Computed values

According to Boltzmann equation in r²SCAN, KNa3Ca2Si2S8 in #3 (temperature: 300) has a mean lattice thermal conductivity in r2SCAN at 300 K of 0.79 W/(m K), a lattice thermal conductivity in its worst direction at 300 K by the Boltzmann equation in r2SCAN of 0.48 W/(m K), a ratio of the best direction's lattice thermal conductivity to the worst's at 300 K by the Boltzmann equation in r2SCAN of 2.13, a mean width of the phonons, as a share of their frequency, at 300 K by the Boltzmann equation in r2SCAN of 7.11 % and a share of the lattice thermal conductivity that is tunnelling between modes at 300 K by the Boltzmann equation in r2SCAN of 42.61 %.

According to r²SCAN, Ga3Rh5O12 (gallium rhodium oxide) in #146 has a formation energy of -1.32 eV/atom.

At the r²SCAN level, the (11-20) surface plane of Hf5Ge3C in #193 shows a surface energy of 1.94 J/m2.

At the r²SCAN+rVV10 level, Ni5AlTe2 (nickel aluminum telluride) in #139 shows a formation energy of -0.34 eV/atom.

According to r²SCAN, the Cu-Ag-Zn compound Cu6AgZn6 in #139 has a volume of 12.8 Å³/atom.

At the r²SCAN level, the Sm-Pd-Au compound SmPd4Au5 in #83 shows a phonon-limited resistivity at 300 K along the best direction in r2SCAN of 11.22 μΩ cm, a ratio of the highest to the lowest resistivity by direction in r2SCAN of 1.53, a phonon-limited resistivity at 77 K by Ziman's formula in r2SCAN of 3.00 μΩ cm, a rise of the phonon-limited resistivity with temperature at 300 K in r2SCAN of 0.345 % per K, a Drude lifetime of the electrons at 300 K in r2SCAN of 24.4 fs and a plasma energy in r2SCAN of 3.71 eV.

At the r²SCAN+D4 level, BiSc2Te3 (bismuth scandium telluride) in #164 shows a net magnetic moment of 0.00 μB/atom.

When CdS (F-43m) is measured, the band gap is 2.4 eV (zincblende, 300 K, direct). According to an optimally tuned hybrid with spin-orbit coupling, zinc-blende CdS in #216 has a calculated band gap of 2.59 eV.

According to MPB, on r²SCAN with the gap of HSE06, LiRuAlH6 (lithium ruthenium aluminum hydride) in #146 has a least pitch of two waveguides at 450 nm of 661 nm.

According to r²SCAN+U, SnV3O8 in P1 has a bulk modulus of 207 GPa.

According to r²SCAN, the Ba-Ir-Pt compound Ba6IrPt in #146 has a volume of 51.4 Å³/atom.

According to HSE06, SmY2Ta3O12 in P2/c (remark: 4f levels left out) has a calculated band gap with spin-orbit coupling of 5.62 eV.

At the DD-r²SCANH with spin-orbit coupling level, ZnAlAsSe in #160 shows an excess of the least direct gap over the band gap by DD-r2SCANH of 0.00 eV.

Experiment gives Hf0.5Ti0.5O2 (orthorhombic, Pbcn) an optical gap of 3.42 eV (film, annealed, indirect allowed transition, XPS Hf:Ti 0.38:0.62, optical absorption). At the HSE06 level, ordered Hf0.5Ti0.5O2 in #18 shows a calculated band gap of 4.37 eV.

At the r²SCAN level, Re8RuOs in Pm shows a depth of absorption at 30.4 nm by TDDFT of 34.2 nm, a depth of absorption at 58.4 nm by TDDFT of 3.9 nm, a reflectance at 30.4 nm by TDDFT of 0.36 % and a reflectance at 58.4 nm by TDDFT of 48.0 %.

At the AMSET (on r²SCAN's bands) level, SrGe2O5 in #55 shows a mobility of electrons in the photodiode of 215.5 cm²/(V s) and a mobility of holes in the photodiode of 7.0 cm²/(V s).